compound  symmetry  system  functional  remark  result
180° wall with an (100) wall plane in the polar o-phase (Pca2_1) of ZrO₂  -  with the tetragonal pattern reversed and the polar layers in register, strained across the polar axis by +1.5% along a and 0% along b  PBEsol  not checked against measurements  domain wall energy 257.2 mJ/m²; Eb for moving the whole wall by one step via oxygen crossing the cation plane 24.8 mJ/m²; change in P across the wall, with O moving through the cation plane 134.8 μC/cm²
clean Si(001)-2×1  -  reaction NH3(g) → NH2* + H* (dissociative adsorption; NH2 goes to the Si atom and H to the Ge atom) at the two atoms of one dimer (bare Si and bare Ge), 2.36 nm² cell  rev-vdW-DF2//r²SCAN+rVV10  r2SCAN+rVV10 missed its lab check on barriers  activation energy with respect to the adsorbed reactant 1.21 eV; relative energy of the transition state (zero = separated reactants) -0.29 eV; reverse reaction barrier 1.35 eV
cubic diamond (carbon)  -  W_C  r²SCAN with HSE06 band edges  spin-orbit coupling matters here, and is left out; less sure for a partly filled d or f shell; an unsure finite-size correction; the host's gap may be too narrow  trap level Et − Ev (+2/+1) 0.52 eV; trap depth Ec − Et (+2/+1) 4.78 eV
HfSiO4  I41/amd  vacancy of Si, net spin 2 μB at charge -2 and 1 μB at charge -3  HSE06  one charge is never the lowest (negative U); the spin is unsure  mass-weighted displacement ΔQ between charge states -2 and -3 4.65 amu^½ Å; maximum atomic displacement between charge states -2 and -3 0.27 Å
gaseous nBu  -  name: butyl radical  B2GP-PLYP-D3(BJ)//ωB97X-D3(BJ)  not checked against measurements; the ion is at best metastable  VDE (anion) 0.34 eV
β-Si3N4(0001) with 6.0 NH2 and 6.0 NH per nm², after replacing 2.0 NH2 per nm² by Br  -  1.50 nm² cell  r²SCAN+rVV10  from a provisional projection  mean Br-Si ICOHP for added bromine bonded to 1 Si -5.99 eV; average covalent bond order ICOBI between Br and Si for newly added Br bonded to 1 Si 0.78
Mg replacing Zn, plus added H, near the interface of an amorphous HfO₂ layer on amorphous InGaZn₄O₇  -  2.3 Å into the amorphous InGaZn4O7 from interface 1  HSE06  one site in one model; not checked against measurements  Eb(H) at EF = EV of a-InGaZn₄O₇ (vs. free H atom, Eb > 0 means bound) 5.55 eV; energy gain on capture of a free H atom (positive if bound), Fermi level at the centre of the a-InGaZn₄O₇ gap 4.31 eV; binding energy of H relative to a free H atom (positive if bound), Fermi level at the CBM of amorphous InGaZn₄O₇ 3.07 eV
BaF₂ (bulk)  Fm-3m  etch reaction BaF2(s) + Hacac(g) → BaF(acac)(g) + HF(g)  rev-vdW-DF2//r²SCAN+rVV10  only r2SCAN+rVV10 has a lab check's verdict  overall reaction energy, normalized per atom removed 3.48 eV
Co(CH₂CHCH₂) adsorbed on Si-terminated CoSi₂(111) with 16.1 × 10¹⁴ atoms/cm² of predeposited Si  -  1.12 nm² cell  RPBE//rev-vdW-DF2  the same calculation in rev-vdW-DF2 missed its lab check on clean surfaces  ΔEf (vs. Co(s), CH₄(g), H₂(g)) 2.91 eV; change in adsorbate binding energy from the clean surface (positive = weakened, negative = strengthened) 0.46 eV
amorphous InGaZnO4 of low density (5.53 g/cm³)  -  Zn atom (neighbours O at 1.90, 1.99, 2.01 and 2.06 Å; nearest metal Ga at 2.73 Å; 2.07 Å from the defect) at an O vacancy (charge +2; the missing O was bonded to 1 In and 3 Zn; nearest metals Zn at 2.1 Å, In at 2.2 Å, Zn at 2.7 Å, Zn at 2.8 Å and Ga at 3.3 Å)  r²SCAN  not checked against measurements; a learned potential made the glass; without the cell's charged background, about 0.2 eV higher per unit of positive charge; with the core hole its sign may differ  Zn 1s binding energy shift in the initial-state approximation, relative to the Zn mean in the pristine film 0.57 eV; Zn 1s BE shift (initial state only, same atom, defective minus pristine) 0.78 eV
rhombohedral aluminium fluoride  -  Mo_Al  HSE06  -  luminescence band width at 300 K for capture of an electron by the defect with charge +1 0.89 eV
alpha-germanium  -  H_Ge  DD-RSH-CAM  this method missed its lab check  most positive stable charge state 0.00 e
amorphous HfO2 with 6.7 OH per nm²  -  reaction [C6H13S]* + Hf(NMe2)4 → NMe2* + [C6H13S]Hf(NMe2)3 (Hf(NMe2)4 = tetrakis(dimethylamido)hafnium) at a full inhibitor layer of hexanethiol (bound by HexSH + OH* → C6H13S* + H2O; 4.2 per nm²), 1.19 nm² cell  rev-vdW-DF2//r²SCAN+rVV10  not checked against measurements; in the adsorbed product the ligand only bridges to the surface; one patch of a glass that a learned potential made  energy of the adsorbed products relative to the separated reactants 1.55 eV
a regular O atom near the interface of amorphous SiO2 on β-Ga2O3(-201)  -  5.8 Å into the amorphous SiO2 from interface 2, total charge +1, reaction: among the atoms of O-H, a step that breaks O-H and forms O-H  r²SCAN  one path at one site in one model; a more direct path may be much lower; not checked against measurements  Ea,fwd 1.61 eV; activation energy of the reverse reaction 1.30 eV
gas-phase dissociative electron attachment e⁻ + Mo(CO)4(NMe3) → Mo(CO)3(NMe3)⁻ + CO  -  -  ωB97M-V//ωB97X-D3(BJ)  not checked against measurements  0 K thermochemical limit for the reaction 0.92 eV
Ru growth on Ru(0001) by thermal ALD, half-cycle A: Ru(PF₃)₅, half-cycle B: O₃  -  doses: 10 Pa for 2 s then 100 Pa for 10 s, with 5 s purges  a mean-field microkinetic model on r²SCAN+rVV10//rev-vdW-DF2 (worse than guessing on published processes)  this model missed its lab check  T_low of the atomic layer deposition window, scanned from 50 to 400 °C 325 °C; top of the ALD temperature window over a 50 to 400 °C sweep 400 °C